Calculated properties

Formula	Space group	Theory	Hydrostatic piezoelectric charge coefficient [pC/N]	Lowest principal piezoelectric d coefficient (E ∥ polar axis) [pC/N]	Highest piezoelectric charge constant in shear [pC/N]	Highest piezoelectric coupling k² for thickness-shear vibration [%]	Sensor FOM (clamped thin film) [GV/m]
MgSiN₂	Pmc2₁	r2SCAN	0.3	-4.0	8.0	8.9	15.4